Simulation summary

DFT (r2SCAN) gives MgPdCd (P-3m1) a density of 7.73 g/cm³, a cohesive energy of 2.76 eV/atom and a states at Fermi level of 0.30 per eV per atom. DFT (PBE) gives Ti2Ni2GeSi (Pmc21) a density of 6.38 g/cm³, an energy above competing phases of 5 meV/atom, a cohesive energy of 5.49 eV/atom and a states at Fermi level of 0.15 per eV per atom. DFT (r2SCAN) gives Gd2Bi (P4/nmm) a density of 9.47 g/cm³, an energy above competing phases of 43 meV/atom, a cohesive energy of 4.21 eV/atom and a states at Fermi level of 0.48 per eV per atom. r2SCAN+rVV10 predicts that BeCN2 (I-4m2) has a density of 2.17 g/cm³ and a cohesive energy of 5.87 eV/atom.